| Formula | Symmetry | Case | Theory | Result |
|---|---|---|---|---|
| TiTaMo2 | P4/mmm | neutral Mo-on-Ta antisite, 32-atom cell | PBEsol | N(E) within ~0.4 eV of EF 1.130 states/eV per atom |
| NbO5V | Pnma | niobium-site tantalum, 1 out of 4 | r²SCAN+rVV10 | substitution energy -0.78 eV |